Formula & Symmetry & Case & Theory & Result & measured \\
\hline
GdNiAl & P$\bar{6}$2m & - & r²SCAN & V/N 18 Å³/atom & - \\
Cu–Sn alloy (Sn content: 0.14%, crystallite size: 100 nm, grain boundary type: Σ5(100) twist) & - & - & PBE segregation energy in McLean's isotherm & intragranular solute concentration 0.068 at% & - \\
Tl$_2$ZrBr$_6$ & P4/mnc & - & r2SCAN+rVV10 & crystal density 5.72 g/cc; E$_{hull}$ (compound itself excluded from the hull) -56 meV atom⁻¹; crystal binding energy relative to isolated atoms 3.53 eV per atom & - \\
KCa(CO$_3$)F & P$\bar{6}$m2 & - & r²SCAN & magnetization M 0.0 Bohr magnetons per atom & - \\
Y5IrPt2As2 & Cmcm & - & r2SCAN+rVV10 & crystal density 8.55 g/cc; E$_{hull}$ (compound itself excluded from the hull) 51 meV atom⁻¹; crystal binding energy relative to isolated atoms 6.15 eV per atom; total DOS at the Fermi energy 0.39 per eV per atom & - \\
CaHf$_4$Pd$_3$ & P4/mmm & - & r²SCAN & formation energy -0.6 eV per atom & - \\
1T-MoS$_2$ & P$\bar{3}$m1 & - & r2SCAN+D4 & formation energy -0.7 eV per atom & MoS2 (P63/mmc): formation enthalpy -275.31 kJ/mol, or -0.95112 eV/atom (298 K) \\
(100) PtPb$_2$ surface & I4/mcm & - & PET-MAD & E$_{TS}$ for H$_2$S dissociation (relaxed and evaluated with an ML potential) -0.06 eV; ΔE$_{ads}$ of undissociated H$_2$S (relaxed and computed with an ML potential) -0.31 eV; co-adsorption energy of neighbouring H$_2$S fragments from a machine-learning interatomic potential at its own optimised geometries -0.64 eV & - \\
Cs$_3$KH$_4$ & I$\bar{4}$3m & - & r2SCAN+rVV10 & formation energy -0.3 eV per atom & - \\
L12 HfPt3 & Pm-3m & no spin & r²SCAN & calculated band gap 0.0 eV & - \\
Cu$_2$Ta$_3$PS$_4$ & P$\bar{6}$m2 & - & LDA & formation energy -0.9 eV per atom & - \\
NeArAs4O6 & Cm & (010) surface & band alignment in G0W0 (on r2SCAN's bands) & E$_{vac}$ − E$_{VBM}$ at the G0W0 level 7.64 eV; electron affinity from one-shot GW 1.05 eV & - \\